Simulation summary

* C4H4CdN6S4 in C2/c: r²SCAN+rVV10 ΔE(VB1–VB2) 0.02 eV
* Y4SbPS2 in P2/m: r2SCAN CIE 1976 lightness 55, CIE a* -1, b* coordinate in CIELAB colour space -7, C*ab 7
* Cu2MnAlTe4 in I-42m: r²SCAN+rVV10 density of electronic states at εF 0.36 per eV per atom
* BaY2Zn6 in P6/mmm: r2SCAN Ba 5d PDOS at EF (states/eV/Ba atom) 0.74, Y 4d PDOS at EF (states/eV/Y atom) 1.12, Zn 3d PDOS at EF (states/eV/Zn atom) 0.009
* K2BeSnSe4 in I-4: r²SCAN+rVV10 calculated minimum direct band gap with spin-orbit coupling 2.14 eV
* Sc2CoPt in P4/mmm: r2SCAN absorption cross section per unit volume of a small sphere in water from 400 to 700 nm 16 μm²/μm³, absorption cross section per unit volume of a small sphere in water from 700 to 1350 nm 8.2 μm²/μm³
* Ce6Mg23Ge in Fm-3m: r2SCAN number of electrons in occupied 5d states per Ce atom 2.8, normalized first moment of the occupied Ce 5d projected density of states about EF -1.24 eV, number of electrons in occupied 4f states per Ce atom 1.1, normalized first moment of the occupied Ce 4f projected density of states about EF -0.48 eV, number of electrons in occupied 4s states per Ge atom 1.4, normalized first moment of the occupied Ge 4s projected density of states about EF -7.75 eV
* Rb2Cu2Si8O19 in P21/m: r²SCAN+U principal component of the electric field gradient at the copper site -10.2 ×10²¹ V/m², asymmetry parameter of the electric field gradient at Cu 0.02, size of the Cu NMR quadrupolar coupling CQ 54.4 MHz, highest nuclear quadrupole resonance frequency of copper 27.2 MHz
* Y3CoCu in C2/m: r2SCAN number of electrons in occupied 4d states per Y atom 2.1, normalized first moment of the occupied Y 4d projected density of states about EF -1.52 eV, number of electrons in occupied 3d states per Co atom 7.9, normalized first moment of the occupied Co 3d projected density of states about EF -1.85 eV, number of electrons in occupied 3d states per Cu atom 9.7, normalized first moment of the occupied Cu 3d projected density of states about EF -3.34 eV
* Sc3InS in Pm-3m: r2SCAN V/N 22.2 Å3/atom
* C11H8N3NiS4 in P-1: r²SCAN+rVV10 shifted to the HSE06 gap direct absorption onset at α = 10 μm⁻¹ 1.87 eV, ideal PCE at 0.5 μm absorber thickness (direct transitions only) 12.8 %
* La5InTe8 in I-4: r²SCAN+rVV10 me* 0.73 m₀